Calculated properties

AcCl₃ (P6₃/m, #176), at T = 300 K
functional: r2SCAN+rVV10
lattice thermal conductivity κL in the a direction: 2.1 W m-1 K-1
LTC along the b-axis: 2.1 W m-1 K-1
κL,c: 3.9 W m-1 K-1

Ca₂BN₂F (Pnma, #62), at T = 600 K
functional: r²SCAN
lattice component of thermal conductivity (κl): 2.3 W m-1 K-1
kL (no isotope scattering): 2.3 W m-1 K-1
phonon thermal conductivity for a grain size of 100 nm: 2.1 W m-1 K-1
lattice thermal diffusivity: 0.87 mm²/s
constant-volume heat capacity: 2.67 MJ/(m³ K)
specific-heat-weighted anharmonic phonon linewidth in percent of frequency: 4.5